Calculated properties

| Formula | Symmetry | System | Method | Remark | Result | experimental value |
|---|---|---|---|---|---|---|
| Al3InN2As2 | P3m1 | P3m1 order with 28% unlike pairs | revPBE+D3(BJ) | doubtful: it includes the strain energy of another functional's geometry | energy relative to the P3m1 ordering with 22% unlike pairs 48.75 meV per atom | - |
| FeNi$_2$Pt | Pmma | under uniaxial strain of -2.4% in the [100] direction | EAM (force field) | - | volume per atom 12 Å^3/atom | - |
| GeO$_8$Si$_2$Sn | Immm | under uniaxial strain of +1% in the [100] direction | LAK | - | conduction-band effective mass 0.32 mₑ | - |
| Ge$_2$S$_5$SbSc | - | isolated sheet, both in-plane lattice constants changed by +1% | PBE | doubtful | electron affinity χ 5.6 eV | - |
| TiSF2 | P4/mmm | on the lattice of HfSF2 | AM05 | - | G$_H$ 40.95 GPa; Young's modulus (Voigt–Reuss–Hill average) 95.15 GPa; single-crystal elastic constant C11 119.7 GPa; single-crystal elastic constant C12 0.39 GPa; single-crystal elastic constant C13 6.75 GPa | - |
| Co$_2$Ge$_8$NiPt | C2/m | -0.8% (001) biaxial strain | r²SCAN | - | volume per atom 15 Å^3/atom | - |
| AlP | P6$_3$mc | using the AlAs cell parameters | HSE06@PBE | - | calculated smallest direct gap 2.715 eV | unstrained AlP (F-43m): smallest direct gap = 3.6 eV (298 K) |
| B2 AuLu | Pm$\bar{3}$m | +1% (001) biaxial strain | r²SCAN | - | calculated band gap E$_g$ 0.0 eV | unstrained AuLu (CsCl type, Pm-3m): band gap = 0 eV (a metal, no gap) |
| Ga$_2$Ge$_2$Te$_5$ | P$\bar{3}$m1 | -0.8% (0001) biaxial strain | rev-vdW-DF2 | - | average in-plane stress (tensile positive) -0.656 GPa | - |
| Hf$_4$S$_2$Se$_3$Te$_3$ | P3m1 | under uniaxial strain of -2% in the [1$\bar{1}$00] direction | LDA | - | density of states within about 0.4 eV of the Fermi energy 0.226 states/eV per atom | - |
| As$_4$In$_5$P | I$\bar{4}$ | under uniaxial strain of -1% in the [100] direction | LDA | - | volume per atom 27 Å^3/atom | - |
| Fe3GaC | Pm-3m | - | PBEsol | - | volume per atom 10 Å^3/atom | - |